Within r2SCAN+U, NiCoSn<sub>2</sub>O<sub>6</sub> in R-3, no. 148 is found to have a maximum on-site magnetic moment of 2.61 μB, a spontaneous magnetization of 0.10 T and a magnetic energy difference ΔE = E<sub>other</sub> − E<sub>FM</sub> (lowest-energy other order) of -3 meV per magnetic atom.